DFT results

Hf4NiGa in P4/mcc, (211) face
functional: r²SCAN
workfunction: 4.15 eV

V4SiSb2 in I4/mcm
functional: r²SCAN
theoretical density: 6.65 g cm⁻³
E_hull (compound itself excluded from the hull): 10 meV atom⁻¹
cohesive energy per atom: 4.44 eV/atom
DOS at the Fermi level: 0.62 per eV per atom